GaAl2P3 (Imm2), (100) surface, 3.9 Å film by PBEsol -> EA 3.8 eV
IrPt2Ni5Si8 (Pm), neutral Pt vacancy defect (VPt) (next to 1 Ir, 2 Ni, 1 Pt and 6 Si), simulation box of 32 atoms by PBEsol -> mean radial displacement of the defect's first coordination shell (positive outward) -0.074 Å, largest displacement of a host atom 0.203 Å
marcasite-type FeSe2 (Pnnm), Co substituting for Fe, 1 in 8 by PBEsol -> calculated gap between the highest occupied and lowest unoccupied levels 0.000 eV
RbCl (Pm-3m), (110) surface, 8.2 Å film by PET-OMat-S+D3(BJ) (machine-learned potential) -> specific surface energy 0.3 J m⁻²
ordered TiSi0.5Ge0.5(010) slab (P21/m), film thickness 9.1 Å by PBEsol -> work function φ 4.0 eV
TaSnS2Se2 (Pm), P-on-Se substitution (PSe) (next to 2 Sn and 1 Ta), sublattice concentration 1/8 by LDA (remark: doubtful: it includes the strain energy of another functional's geometry) -> ΔE_sub 1.4 eV
anatase-type tin dioxide(110) slab, film thickness 7.1 Å by PBE -> ionisation energy 6.5 eV; vs experiment: SnO2 (P42/mnm): ionisation energy 7.9 eV (valence band maximum relative to vacuum)
ordered Al0.25In0.5Ga0.25P (P-42m) by rSCAN -> effective mass of electrons 0.21 m₀
Na4Ta2NbBiO12 (I4/mmm) by MACE-MPA-0 (machine-learned potential) -> Voigt–Reuss–Hill shear modulus 89.51 GPa, E_VRH 225.8 GPa, ω_max(Γ) of the simulation cell 879.7 1/cm
gallium selenide, ultrathin sheet by PBEsol -> EA 3.8 eV
indium bismuthide(10-10) slab (P63/mmc), film thickness 3.6 Å by PBE+D3(BJ) -> work function φ 4.2 eV
ordered BiSbS0.5Se2.5 (Pm) by PBE+D3 (remark: doubtful: it includes the strain energy of another functional's geometry) -> ΔH_f -0.4 eV/atom
ordered InTe0.25Se0.25S0.5 (Cm), ultrathin sheet, 2 layers thick by LDA -> calculated direct band gap 1.021 eV
SnGe2Sb2Te6 (Cm), Ga substituting for Ge (site 1 of 2), 1 in 6 by LDA -> average DOS within approximately ±0.4 eV of the Fermi level 0.208 states/eV per atom
In3GaTe2Se2 (P3m1), Bi substituting for Te (site 1 of 2), 1 in 8 by rev-vdW-DF2 -> ΔE_sub 1.2 eV
Al3PSb2 (Cm), Sn-on-Al substitution (SnAl) (next to 2 P and 2 Sb), sublattice concentration 1/15 by PBEsol (remark: doubtful) -> M_tot per cell 0.250 μB, maximum local spin moment 0.026 μB